transition-state theory with Eckart tunneling on r²SCAN-D4//ωB97X-D3(BJ) gives the gas-phase oxidative addition of H₂ to MoI₄ to form MoH₂I₄ (remark: the same calculation in ωB97M-V missed its lab check on rates; in ωB97M-V at 300 °C it's limited by the product's own Gibbs energy, so only an upper bound; needs a change of spin, so may be far slower; may be far slower at low pressure; a path in another spin may be far faster; the path was sought to a higher form of the product, so it may be slower) a base-10 logarithm of the bimolecular rate constant in cm³ molecule⁻¹ s⁻¹ for the singlet path at 100 °C in the high-pressure limit of -26.6, a base-10 logarithm of the bimolecular rate constant in cm³ molecule⁻¹ s⁻¹ for the singlet path at 200 °C in the high-pressure limit of -23.4, a base-10 logarithm of the bimolecular rate constant in cm³ molecule⁻¹ s⁻¹ for the singlet path at 300 °C in the high-pressure limit of -21.4 and a base-10 logarithm of the bimolecular rate constant in cm³ molecule⁻¹ s⁻¹ for the singlet path at 400 °C in the high-pressure limit of -19.9.
transition-state theory with Eckart tunneling on r²SCAN-D4//ωB97X-D3(BJ) predicts that the protonolysis reaction Si(OCH₃)(OH)₃(g) + H₂O(g) → Si(OH)₄(g) + CH₃OH(g) (remark: the same calculation in ωB97M-V missed its lab check on rates) has a log10 k_HPL at 100 °C (k in cm³/molecule/s) of -24.3, a log10 k_HPL at 200 °C (k in cm³/molecule/s) of -22.3, a log10 k_HPL at 300 °C (k in cm³/molecule/s) of -21.0 and a log10 k_HPL at 400 °C (k in cm³/molecule/s) of -20.0.
transition-state theory with Eckart tunneling on r²SCAN-D4//ωB97X-D3(BJ) predicts that the gas-phase ligand exchange Ru(CH2CHCH2)2(cod) + SiH2Cl2 → Ru(CH2CHCH2)(cod)Cl + SiH2ClCH2CHCH2 (cod: 1,5-cyclooctadiene) (remark: not checked against measurements; part of the path wasn't followed, so the barrier may be higher) has a log10 k_HPL at 100 °C (k in cm³/molecule/s) of -33.8, a log10 k_HPL at 200 °C (k in cm³/molecule/s) of -29.8, a log10 k_HPL at 300 °C (k in cm³/molecule/s) of -27.2 and a log10 k_HPL at 400 °C (k in cm³/molecule/s) of -25.4.
transition-state theory with Eckart tunneling on PBE0-D3(BJ)//ωB97X-D3(BJ) predicts that the gas-phase formation of RhHCl₂ and SiHCl₃ from RhCl₃ and SiH₂Cl₂ via ligand exchange (remark: not checked against measurements; in ωB97M-V at 300 °C it's limited by collisions, so only an upper bound; a ground state's spin is unsure; needs a change of spin, so may be far slower; overstated, as the saddle lies below the reactants; a second search found a slower path, over a saddle) has a base-10 logarithm of the bimolecular rate constant in cm³ molecule⁻¹ s⁻¹ for the singlet path at 100 °C in the high-pressure limit of -9.6, a base-10 logarithm of the bimolecular rate constant in cm³ molecule⁻¹ s⁻¹ for the singlet path at 200 °C in the high-pressure limit of -9.5, a base-10 logarithm of the bimolecular rate constant in cm³ molecule⁻¹ s⁻¹ for the singlet path at 300 °C in the high-pressure limit of -9.5 and a base-10 logarithm of the bimolecular rate constant in cm³ molecule⁻¹ s⁻¹ for the singlet path at 400 °C in the high-pressure limit of -9.6.
transition-state theory with Eckart tunneling on ωB97M-V//ωB97X-D3(BJ) (ωB97X-V for some structures) predicts that the gas-phase protolysis WH(O)Cl3 + H2 → WH2(O)Cl2 + HCl (remark: this method missed its lab check on rates) has a log10 k_HPL at 100 °C (k in cm³/molecule/s) of -28.4, a log10 k_HPL at 200 °C (k in cm³/molecule/s) of -25.0, a log10 k_HPL at 300 °C (k in cm³/molecule/s) of -22.7 and a log10 k_HPL at 400 °C (k in cm³/molecule/s) of -21.1.
transition-state theory with Eckart tunneling on r²SCAN-D4//ωB97X-D3(BJ) gives the gas-phase oxidative addition of CH₄ to IrCl(CO)₂ to form IrH(CH₃)Cl(CO)₂ (remark: the same calculation in ωB97M-V missed its lab check on rates; may be far slower at low pressure) a log10 k_HPL at 100 °C (k in cm³/molecule/s) of -18.0, a log10 k_HPL at 200 °C (k in cm³/molecule/s) of -16.9, a log10 k_HPL at 300 °C (k in cm³/molecule/s) of -16.1 and a log10 k_HPL at 400 °C (k in cm³/molecule/s) of -15.5.
transition-state theory with Eckart tunneling on r²SCAN-D4//ωB97X-D3(BJ) predicts that the gas-phase protolysis Hf(N(CH3)2)3Cp + N2H4 → Hf(N(CH3)2)2(NH2NH)Cp + HN(CH3)2 (remark: the same calculation in ωB97M-V missed its lab check on rates) has a log10 k_HPL at 100 °C (k in cm³/molecule/s) of -18.2, a log10 k_HPL at 200 °C (k in cm³/molecule/s) of -17.8, a log10 k_HPL at 300 °C (k in cm³/molecule/s) of -17.4 and a log10 k_HPL at 400 °C (k in cm³/molecule/s) of -17.1.